DFT results

r2SCAN+rVV10 run on bare α-quartz SiO2(0001) closed by siloxane bridges, etch step (*O)SiF3 + HCl(g) → *OH + SiClF3(g) (HCl breaking the last Si-O back bond; once the site has reacted with 3 HF), supercell cross-section 1.44 nm² finished: change in outward dipole moment per cell from the initial surface to the transition state = -0.36 e Å, Δμ per cell along the outward normal (final minus initial surface, any gaseous product removed) = 0.17 e Å
r2SCAN+rVV10 run on Si(110), with one H on each top Si atom, etch step (*Si)(*SiH)SiH2 + H(g) → (*Si)SiH3 + *SiH• (H• breaking the Si-Si chain bond; once the site has reacted with 1 H2), 1.25 nm² cell finished: change in outward dipole moment per cell from the initial surface to the adsorbed products = 0.01 e Å
r2SCAN+rVV10 run on Ge(100)-(2×1), with one Br on each dimer atom, etch step (*Ge)2(*GeBr)GeBr + HF(g) → (*Ge)2GeBrF + *GeHBr (HF breaking the Ge-Ge dimer bond), 1.28 nm² cell finished: change in outward dipole moment per cell from the initial surface to the transition state = -0.02 e Å, charge q on the reacting F at the TS geometry by Hirshfeld partitioning = -0.11 e, charge q on the reacting H at the TS geometry by Hirshfeld partitioning = 0.05 e, change in outward dipole moment per cell from the initial surface to the adsorbed products = -0.06 e Å
r2SCAN+rVV10 run on clean wurtzite ZnO(10-10) surface, etch step SOCl2(g) → Cl (on 2 Zn) + SOCl (on 1 O and 1 Zn), with the surface's Zn-O formed, and Zn-O parted (SOCl2 breaking its S-Cl bond), supercell cross-section 1.34 nm² (remark: a lower product lies off this path) finished: change in outward dipole moment per cell from the initial surface to the adsorbed products = -0.24 e Å
r2SCAN+rVV10 run on β-Si3N4(0001) with 6.0 NH2 and 6.0 NH per nm², etch step (*N)2(*NH)Si(CH3) + HF(g) + H2O(g) → (*N)2SiF(CH3)···*NH2 + H2O(g) (HF adding across the Si-N back bond (to *NH), with H2O as the proton's relay), 1.50 nm² cell finished: Δμ per cell along the outward normal (final minus initial surface, any gaseous product removed) = -0.15 e Å